First-principles data

orthorhombic CuLa₄LiO₈ (Cmmm), (1 3 1) surface by r2SCAN => E_surf 1.00 J/m^2
trigonal PbAs₂O₆ (P-31m) by r2SCAN => ρ 6.57 g/cc, signed distance to the hull of all other phases (positive above) -67 meV/atom, cohesive energy per atom 4.24 eV/atom [lab value: density 6.42 g/cm³ (288 K)]